## AuBa2Si (R3m)
PBEsol results
ρ(300 K): 80.1 uOhm cm

## NbZrPb2O6 (R3m)
SevenNet-l3i5 (machine-learned potential) results
GH: 38.20 GPa
polycrystalline Young's modulus (Hill): 103.9 GPa
elastic stiffness constant C11: 179.0 GPa
elastic stiffness constant C12: 102.0 GPa
elastic stiffness constant C13: 96.85 GPa
elastic stiffness constant C33: 163.5 GPa

## AlSF (P3m1)
HSE06+D3 results
calculated energy band gap: 5.71 eV

## LuAsSSe3 (P1)
PBEsol results
E_f: -0.64 eV/atom

## AlMg2Y3 (P4/mmm)
rev-vdW-DF2 results
E_f: -0.23 eV/atom

## Al4GaN2P3 (I-4m2), (001) plane strained biaxially by +1.6%
HISS+SOC results
calculated minimum direct energy gap: 1.155 eV
total energy per atom referenced to zero strain: 4.620 meV atom⁻¹
mean in-plane stress σ∥ (positive = tensile): 2.924 GPa

## Sc2MoZn (P4/mmm)
r2SCAN results
E_f: -0.04 eV/atom

## Au8FeMnSc2 (I4/mmm)
rVV10 results
remark: doubtful: it includes the strain energy of another functional's geometry
E_f: -0.35 eV/atom

## Au2InSnSb2 (R3m)
PET-OMat-S (machine-learned potential) results
GH: 3.79 GPa
polycrystalline Young's modulus (Hill): 11.15 GPa
elastic stiffness constant C11: 71.20 GPa
elastic stiffness constant C12: 61.42 GPa
elastic stiffness constant C13: 63.58 GPa
elastic stiffness constant C33: 63.42 GPa

## Zn4S2SeTe (R3m)
PBEsol results
remark: without LO-TO splitting
ω_max(Γ): 328 cm⁻¹

## Zn3TeS2 (I212121)
r2SCAN results
distance from Zn to its farthest first-shell neighbor: 2.642 Å

## AlIr3Ti2 (P4/mmm)
BLYP results
remark: doubtful: it includes the strain energy of another functional's geometry
E_f: -0.95 eV/atom

## Zn2BeS3 (Imm2)
PBEsol results
volume: 17.4 Å^3/atom

## Ta2Ge3 (I4/mmm)
HSE06 results
N(E) within ~0.2 eV of EF: 0.356 states/eV per atom

## GeBi2Te4 (R-3m), at 1.5 GPa
r²SCAN+rVV10 results
lowest optical phonon frequency at Γ (imaginary shown as negative): 32.80 cm⁻¹

## La2CuSi (Pmm2), on the lattice of La2CuAl
WC results
N(E) within ~0.2 eV of EF: 0.775 states/eV per atom
mean Fermi velocity ⟨vF⟩: 2.357 10⁵ m/s